Simulation summary

At the DFT-r2SCAN level, AgSnVO5 in C2/c shows an electron mass (at 4° from c) of 1.0 m_e, an electron mass (along b) of 1.1 m_e and an electron mass (at 4° from the normal to the bc plane) of 2.0 m_e. At the r2SCAN+rVV10 level, Tl2Hf(BO3)2 in R-3m shows an electron mass (in the ab plane) of 1.2 m_e and an electron mass (along c) of 0.95 m_e. According to r2SCAN+rVV10, Cs4RhO4 in I4/m has an electron mass (in the ab plane) of 14 m_e and an electron mass (along c) of 14 m_e. According to DFT-r2SCAN, Li3YPu2S6 in C2/m has an electron mass (along b) of 12 m_e. According to r2SCAN+rVV10, C12H16CoN6O2S2 in P-1 has an electron mass (at 18° from [10−1]) of 12 m_e, an electron mass (at 12° from [101]) of 34 m_e and an electron mass (at 14° from the normal to the ac plane) of 45 m_e. According to r2SCAN+rVV10, Na2BiInTe4 in P2/m has an electron mass (at 20° from a) of 0.25 m_e, an electron mass (along b) of 0.31 m_e and an electron mass (at 20° from the normal to the ab plane) of 0.39 m_e. At the r2SCAN+rVV10 level, C19H9F6O3P in R-3c shows an electron mass (in the ab plane) of 3.3 m_e and an electron mass (along c) of 13 m_e. According to r2SCAN+U, W2O2(PO4)(P2O7) in P21/c has an electron mass (along c) of 2.5 m_e. According to DFT-r2SCAN, Ga2CrNpO8 in Cmmm has an electron mass (along c) of 12 m_e, an electron mass (along b) of 27 m_e and an electron mass (along a) of 27 m_e. According to r2SCAN+rVV10, BaYCuTeS2 in Cmcm has an electron mass (along a) of 0.35 m_e, an electron mass (along c) of 0.96 m_e and an electron mass (along b) of 1.9 m_e. At the DFT-r2SCAN level, SrCuTeO5 in C2/c shows an electron mass (at 18° from a) of 3.1 m_e, an electron mass (along b) of 7.0 m_e and an electron mass (at 18° from the normal to the ab plane) of 10 m_e. At the r2SCAN+rVV10 level, Sr2InGaSe5 in Cmc21 shows an electron mass (along a) of 0.18 m_e, an electron mass (along c) of 0.62 m_e and an electron mass (along b) of 1.6 m_e.